DFT results

[LAK + Boltzmann transport with a constant mean free path] CsCl-type HfRu, structure optimized with r2SCAN (remark: the same calculation in r2SCAN missed its lab check): apparent carrier density from the size of the mean Hall coefficient at 295 K = 1.30 ×10²² cm⁻³, Hall mobility at 295 K per nm of mean free path = 1.89 cm²/(V s)
[r2SCAN + SOC + Boltzmann transport with a constant mean free path] tetragonal BaCu8As4 (space group I4/m, No. 87), structure optimized with r2SCAN (remark: the same calculation in r2SCAN missed its lab check; so anisotropic that a polycrystal's value can lie far from the mean): apparent carrier density from the size of the mean Hall coefficient at 295 K = 1.49 ×10²² cm⁻³, Hall mobility at 295 K per nm of mean free path = 1.82 cm²/(V s)
[LAK + Boltzmann transport with a constant mean free path] orthorhombic LuNiSn (space group Pnma, No. 62), r²SCAN meta-GGA geometry, axes labelled c, a, b from longest to shortest (remark: the same calculation in r2SCAN missed its lab check): apparent carrier density from the size of the mean Hall coefficient at 295 K = 2.65 ×10²² cm⁻³, Hall mobility at 295 K per nm of mean free path = 1.38 cm²/(V s)
[PBEsol + Boltzmann transport with a constant mean free path] hexagonal HfPtAl (space group P-62c, No. 190), structure optimized with r2SCAN (remark: the same calculation in r2SCAN missed its lab check; so anisotropic that a polycrystal's value can lie far from the mean): apparent carrier density from the size of the mean Hall coefficient at 295 K = 0.702 ×10²² cm⁻³, Hall mobility at 295 K per nm of mean free path = 3.19 cm²/(V s)
[LAK + Boltzmann transport with a constant mean free path] orthorhombic Na2HgPb (space group Cmcm, No. 63), r2SCAN-optimized geometry, lattice parameters a > b > c (remark: the same calculation in r2SCAN missed its lab check; so anisotropic that a polycrystal's value can lie far from the mean): apparent carrier density from the size of the mean Hall coefficient at 295 K = 0.0724 ×10²² cm⁻³, Hall mobility at 295 K per nm of mean free path = 9.45 cm²/(V s)
[r2SCAN + SOC + Boltzmann transport with a constant mean free path] orthorhombic Pd3B (space group Pnma, No. 62), r2SCAN-optimized geometry with lattice parameters c < a < b (remark: the same calculation in r2SCAN missed its lab check): apparent carrier density from the size of the mean Hall coefficient at 295 K = 4.79 ×10²² cm⁻³, Hall mobility at 295 K per nm of mean free path = 0.966 cm²/(V s)
[r2SCAN + Boltzmann transport with a constant mean free path] orthorhombic BaPdSb2 (space group Cmcm, No. 63), geometry optimized at the r²SCAN level, axis convention a < c < b (remark: this method missed its lab check; without dispersion, so weakly bound layers or chains may lie too far apart; so anisotropic that a polycrystal's value can lie far from the mean): apparent carrier density from the size of the mean Hall coefficient at 295 K = 0.963 ×10²² cm⁻³, Hall mobility at 295 K per nm of mean free path = 2.29 cm²/(V s)
[r2SCAN + Boltzmann transport with a constant mean free path] cubic Co4SnSb12 (space group Im-3, No. 204), structure optimized with r2SCAN (remark: this method missed its lab check; the bands' parts of the mean Hall coefficient nearly cancel, so unequal scattering could change even its sign): apparent carrier density from the size of the mean Hall coefficient at 295 K = 1.51 ×10²² cm⁻³, Hall mobility at 295 K per nm of mean free path = 1.52 cm²/(V s)
[r2SCAN + Boltzmann transport with a constant mean free path] CaCu5-type LaCu5 (space group P6/mmm), r2SCAN structure (remark: this method missed its lab check; so anisotropic that a polycrystal's value can lie far from the mean): apparent carrier density from the size of the mean Hall coefficient at 295 K = 2.17 ×10²² cm⁻³, Hall mobility at 295 K per nm of mean free path = 2.86 cm²/(V s)
[r2SCAN + Boltzmann transport with a constant mean free path] La3Se4 (space group I-43d), r2SCAN structure (remark: this method missed its lab check; without dispersion, so weakly bound layers or chains may lie too far apart): apparent carrier density from the size of the mean Hall coefficient at 295 K = 0.639 ×10²² cm⁻³, Hall mobility at 295 K per nm of mean free path = 3.76 cm²/(V s)
[LAK + Boltzmann transport with a constant mean free path] tetragonal YPd2Si2 (space group I4/mmm, No. 139), structure optimized with r2SCAN (remark: the same calculation in r2SCAN missed its lab check): apparent carrier density from the size of the mean Hall coefficient at 295 K = 12.2 ×10²² cm⁻³, Hall mobility at 295 K per nm of mean free path = 0.452 cm²/(V s)
[r2SCAN + Boltzmann transport with a constant mean free path] tetragonal LaRuSi (space group P4/nmm, No. 129), structure optimized with r2SCAN (remark: this method missed its lab check): apparent carrier density from the size of the mean Hall coefficient at 295 K = 5.61 ×10²² cm⁻³, Hall mobility at 295 K per nm of mean free path = 0.720 cm²/(V s)
[HSE06 + Boltzmann transport with a constant mean free path] orthorhombic PdSn3 (space group Cmce, No. 64), structure optimized with r2SCAN, axes chosen so that a > c > b (remark: the same calculation in r2SCAN missed its lab check): apparent carrier density from the size of the mean Hall coefficient at 295 K = 3.84 ×10²² cm⁻³, Hall mobility at 295 K per nm of mean free path = 0.879 cm²/(V s)
[PBEsol + Boltzmann transport with a constant mean free path] ZrPdSb (space group Pnma), r2SCAN structure, axes b < a < c (remark: the same calculation in r2SCAN missed its lab check): apparent carrier density from the size of the mean Hall coefficient at 295 K = 0.920 ×10²² cm⁻³, Hall mobility at 295 K per nm of mean free path = 2.45 cm²/(V s)
[HSE06 + Boltzmann transport with a constant mean free path] trigonal MoNiP8 (space group P-31c, No. 163), structure optimized with r2SCAN (remark: the same calculation in r2SCAN missed its lab check; its Fermi surface is small, so slight doping could change this greatly; this method found a gap on its coarse mesh, which may be false; the mean Hall coefficient's sign depends on the scattering that is assumed): apparent carrier density from the size of the mean Hall coefficient at 295 K = 0.0932 ×10²² cm⁻³, Hall mobility at 295 K per nm of mean free path = 3.13 cm²/(V s)
[LAK + Boltzmann transport with a constant mean free path] tetragonal PdTeI (space group P4_2/mmc, No. 131), structure optimized with r2SCAN (remark: the same calculation in r2SCAN missed its lab check; without dispersion, so weakly bound layers or chains may lie too far apart; so anisotropic that a polycrystal's value can lie far from the mean; numerically unsure, as it hardly conducts in one direction): apparent carrier density from the size of the mean Hall coefficient at 295 K = 0.0838 ×10²² cm⁻³